r²SCAN-D4/SMD//B3LYP-D4 predicts that water-induced Si–O bond scission in aqueous Si(OSiH3)(OH)2-OH (a molecular model of SiO2) (associative mechanism, in pure water, 3 extra water molecules treated explicitly) (remark: this method missed its lab check) has a Gibbs energy of activation at 25 °C taken as the largest increase from the reactants or any preceding minimum of 71.0 kJ mol⁻¹ and a lg(k/s⁻¹) per bond from Eyring theory in pure H2O at 25 °C of 0.4.
PBEsol on HSE06 geometries gives a defect pair of a Fe atom occupying a Ga lattice site and a Zn atom occupying a Ga lattice site (FeGa–ZnGa) in monoclinic Ga2O3 (charge 0, spin 2, on the Ga site with 4 O at a mean 1.84 Å and the Ga site with 6 O at a mean 2.00 Å, about C1 symmetry, nucleus: O with 1 Fe at 1.75 Å, 1 Zn at 2.03 Å and 1 Ga at 2.05 Å, 1.75 Å from the atom with the most spin) a ¹⁷O isotropic hyperfine coupling constant of -4.91 MHz, a ¹⁷O anisotropic hfi parameter (A∥ − a)/2 of 7.03 MHz, a ¹⁷O quadrupole coupling constant of -4.14 MHz and a net spin within the atom's Voronoi cell of 0.224 electrons.
PBEsol ΔSCF on r²SCAN+rVV10 geometries gives a C atom (bonded to H and 2 C, and to Si of the surface; one of 2 alike) of intact adsorbed benzotriazole on unpassivated silicon (100) in the p(2×2) tilted-dimer structure (adsorption density 0.85 nm⁻²) (remark: not checked against measurements) a core-level C 1s binding-energy shift (relative to C bonded to H and 2 C in gaseous benzotriazole, a mean over 2 such atoms) of -0.67 eV.
PBEsol ΔSCF on r²SCAN+rVV10 geometries gives a C atom (bonded to H, 2 C and Ru; one of 5 alike) of intact adsorbed RuCp2 on pristine NiSi(010) in the Pnma setting with b as the smallest lattice parameter (adsorption density 0.89 nm⁻²) (remark: its lab check passed, but had no case like this; the thin slab distorts; the surface is metastable, as it has a lower form; partly dissociated, with a bond stretched by over 18%) a C 1s core-level binding energy relative to EF (calibrated against one experimental peak) of 284.96 eV.
RPBE//rev-vdW-DF2 gives MoO adsorbed on the Si-terminated Mo3Si(110) surface pre-covered by 11.8 O nm⁻² (1.35 nm² surface supercell) (remark: the same calculation in rev-vdW-DF2 missed its lab check on clean surfaces; the surface itself rearranges; the layer rearranges into a higher form than its reference, and a lower one may exist; the layer has a lower arrangement that the search missed; the clean surface was searched harder than the layer) an adsorption energy relative to that on the clean surface (positive = destabilized) of 0.91 eV.
detailed balance with unit sticking on rev-vdW-DF2 gives CH2NH adsorbed on Al-terminated Ni2Al3(10-11) (remark: this method missed its lab check on binding energies) a log10 of the rate constant for desorption in s⁻¹ at 200 °C of -9.5, a log10 of the rate constant for desorption in s⁻¹ at 300 °C of -4.7 and a log10 of the rate constant for desorption in s⁻¹ at 400 °C of -1.4.
RPBE//r²SCAN+rVV10 gives the reaction 1/2 H2(g) → H(surface) on Co(0001) slab, initially bare, with H surface coverage of 14.3 atoms per square nanometre (surface unit cell of 0.63 nm²) (remark: r2SCAN+rVV10 missed its lab check) a coverage-averaged reaction energy, 0 → this coverage of -0.33 eV and a mean energy change of the reaction on going from 9.5 nm⁻² to this coverage of -0.19 eV.
rev-vdW-DF2 gives the band of the symmetric Si-C stretch of CH3 bonded to Si (mixed with the symmetric Si-O stretch of O bonded to two Si; the lower in wavenumber of 2 such; one mode per cell) at the reacting site after the step O-H* + SiMe3(NMe2) → O-SiMe3* + HNMe2 on Si0.5Ge0.5(100) bearing OH at the Si end and H at the Ge end of each dimer, zigzagging along the dimer row (1.2 nm² supercell) (remark: one random arrangement of the alloy; the product may have lower forms) a harm. freq. of 551 cm-1.
r²SCAN on r²SCAN+rVV10 geometries gives a Cl atom (in BCl; bonded to B) of the adsorbed product of the step O-H* + O-BCl2* → (O)2BCl* + HCl (earlier: BCl3 binds at O-H and loses Cl as HCl) on a-InGaZnO4 with OH coverage of 6.9 nm⁻² (adsorption density 0.86 nm⁻²) (remark: one small patch, and a learned potential made the glass; the surface is metastable, as it has a lower form; the product may have lower forms) a Cl Bader charge (ground state) of -0.74 e, a q_Bader(Cl) with the core hole (hole charge included) of 0.04 e and a screening electrons gained by the adsorbate with the core hole (Bader count, which overstates charge transfer) of 0.22.
DFT-r2SCAN gives an H atom (neighbours In at 1.90 Å (which has 5 O), In at 1.96 Å (4 O); nearest O at 2.46 and 2.52 Å) at interstitial H (charge -1; as H on metal; nearest metals In at 1.9 Å, In at 2.0 Å, In at 2.9 Å, In at 3.3 Å and In at 3.4 Å) in amorphous In2O3 (remark: such values missed their lab check, which had only other elements; a learned potential made the glass; the structure isn't a minimum in HSE06; usually not the lowest form at this charge) a ²H quadrupole coupling constant C_Q of 0.037 MHz and a η (EFG) of 0.60.
r²SCAN on r²SCAN+rVV10 geometries gives a C atom (in CHO2; bonded to H and 2 O) of reacted HCOOH (split into CHO2 (on Ti) and H (on O)) on bare (110)-oriented surface of rutile-structured TiO2 (adsorption density 0.87 nm⁻²) (remark: other products may be lower) a C Bader charge (ground state) of 1.64 e.
r²SCAN+rVV10 gives a free-standing (111) film of 5 cation layers cut from polar orthorhombic (Pca21) HfO2 (polar axis c, 1×2 cell, with 1 × (O²⁻ added on the positive face and O²⁻ taken off on the negative face) per 90 Å² cell) (remark: not checked against measurements) an E(film with charges on its faces) − E(bare film), per charge pair of -0.912 eV, an E_vac(P+ face) − E_vac(P− face) of 0.41 eV and an ionisation energy minus that of the adsorbate-free film (taken from the bulk valence band edge, mean of both sides) of 0.02 eV.
rev-vdW-DF2//r²SCAN+rVV10 predicts that the reaction Zr-O-H* + SiH3(NiPr2) → Zr-O-SiH3* + HNiPr2 (next cycle's ligand exchange; following O-H* + ZrCl4 → O-ZrCl3* + HCl and then O-ZrCl3* + H2O → O-ZrCl2(OH)* + HCl and then O-ZrCl2(OH)* + H2O → O-ZrCl(OH)2* + HCl and then O-ZrCl(OH)2* + H2O → O-Zr(OH)3* + HCl; the grafted Zr is bonded to one O and one OH of the surface) on α-cristobalite SiO2(101) surface with 4.9 single silanol groups/nm² (1.63 nm² surface cell) (remark: r2SCAN+rVV10 missed its lab check on barriers; a higher saddle may lie on the way) has an activation energy (from an intermediate) of 0.37 eV and a transition-state energy relative to the separated reactants of -0.82 eV.
HSE06 on r²SCAN geometries gives a Ga atom (bonded to 4 O at 1.82 to 1.91 Å) (the lower in coupling of 2 such) in amorphous oxide of Ga and Zn in the atomic ratio 5:1 (no defects, quench #3) (remark: such values missed their lab check; a learned potential made the glass) a C_Q (e²qQ/h) of ⁷¹Ga of 18.2 MHz.
DFT-r2SCAN gives an O atom (bonded to 3 Ga; 2.45 Å from the defect) at an O vacancy (charge +2; the missing O was bonded to 1 In and 3 Ga; nearest metals In at 2.0 Å, Ga at 2.3 Å, Ga at 2.3 Å, Ga at 2.6 Å and Ga at 3.4 Å) in amorphous oxide with a metal composition of In:Ga:Zn = 1:2:1 (remark: not checked against measurements; a learned potential made the glass; includes a lasting rearrangement of the glass; without the cell's charged background, about 0.2 eV higher per unit of positive charge; with the core hole its sign may differ) an initial-state contribution to the O 1s binding energy shift from the average over O atoms in the defect-free film of 0.23 eV and an initial-state ΔBE(O 1s) vs. the same atom without the defect of 0.33 eV.
ωB97M-V//ωB97X-D3(BJ) predicts that the gas-phase silylation Co(CH2CHCH2)(CO)3 + SiHCl3 → Co(SiCl3)(CO)3 + CH3CHCH2 (remark: not checked against measurements; an atom bridges the metal and another atom in the product) has an enthalpy of reaction at 298 K of 15.9 kJ mol⁻¹, a Gibbs free energy of reaction at 100 °C and 1 bar of 9.7 kJ mol⁻¹, a Gibbs free energy of reaction at 200 °C and 1 bar of 8.6 kJ mol⁻¹, a Gibbs free energy of reaction at 300 °C and 1 bar of 7.6 kJ mol⁻¹ and a Gibbs free energy of reaction at 400 °C and 1 bar of 6.7 kJ mol⁻¹.
Experiment gives GaP (F-43m) a defect level above the valence band of 1 eV (for Ti, donor, substitutional, DLTS and DLOS) and a defect level above the valence band of 1 eV (for Ti, donor). DFT-HSE06 gives a Ti atom occupying a Ga lattice site (TiGa) in zinc-blende GaP (net spin moment: 0 μB for charge +1, 1 μB for charge 0) a (+/0) CTL above the VBM of 0.57 eV and a donor ionization energy (+/0) of 1.69 eV.
r²SCAN+rVV10 predicts that the Ag interstitial (Ag_i) in InSb-I has a net atomic charge of Ag from Bader analysis, defect charge state +1 of 0.06 e.
RPBE//rev-vdW-DF2 predicts that the reaction MoO2(acac)2* → MoO2(CH3C(O)CHC(CH2)O)(acac)* + H* on Mo(321) precovered with 7.8 H per nm² (1.67 nm² cell, acac: acetylacetonate) (remark: the barrier may be far too high, as the path may not begin at the reactant's lowest pose; further bonds break past the saddle) has an activation energy from the adsorbed reactant of 0.92 eV and a transition-state energy referenced to the vapour-phase reactant of -1.47 eV.
PBEsol on r²SCAN+rVV10 geometries gives (001)-oriented polar orthorhombic Hf0.5Zr0.5O2 (space group Pca2_1) between short-circuited (110)-oriented molybdenum electrodes (8 cation planes thick, ordered alloy, bcc Mo strained to fit the film, abrupt single-domain model, polarization counted from cubic fluorite, with 1/2 O removed for each outermost cation at its top interface, at the bottom electrode) (remark: the same calculation in r2SCAN+rVV10 missed its lab check; includes any change in the interface's bonding) a ΔΦB for electrons (P away from electrode − P toward electrode) of 0.00 eV.
rev-vdW-DF2 predicts that the band of the C-H stretch of CH3 bonded to N (mixed with the antisymmetric C-H stretch of CH3 bonded to N; the 3rd highest in wavenumber of 7 such; one mode per cell) at the reacting site after the step Ta(NMe2)5 → Ta(NMe2)4* + NMe2* on bare (0001)-oriented Ru (1.0 nm² supercell) (remark: not checked against measurements; the product may have lower forms) has a surface-normal component of the infrared intensity per cell of 13 km/mol.
r²SCAN+rVV10//rev-vdW-DF2 predicts that the reaction Al(iPr-amd)I* → Al(iPr-amd)* + I* on Al/Cu-terminated η2-CuAl(001) (axes b < c < a) (iPr-amd: N,N'-diisopropylacetamidinate) (remark: this method puts whole depositions too far uphill) has a reaction energy with each species adsorbed separately of 0.68 eV.
r²SCAN on r²SCAN+rVV10 geometries gives the reaction Si-O + HCl → Si-Cl + H-O of one molecule with one Si-O bond in Si40O70 model of amorphous SiOₓ with x = 1.75 (for one representative 1.62 Å Si–O bond, attacked Si coordinated by 4 O, leaving O by 2 Si, Si–O–Si angle 127°) (remark: not checked against measurements; the glass is a bond-switching model) a reactant complex energy with respect to the isolated molecule and the empty glass of 0.04 eV.
G0W0@ωB97X-D3(BJ)//ωB97X-D3(BJ) predicts that gaseous H3PO4 (name: phosphoric acid) (remark: not checked against measurements) has an electron binding energy of occupied level 8, numbered downward from the highest with degenerate levels taken together of 22.3 eV, an electron binding energy of occupied level 9, numbered downward from the highest with degenerate levels taken together of 30.3 eV, an electron binding energy of occupied level 10, numbered downward from the highest with degenerate levels taken together of 33.0 eV and an electron binding energy of occupied level 11, numbered downward from the highest with degenerate levels taken together of 34.7 eV.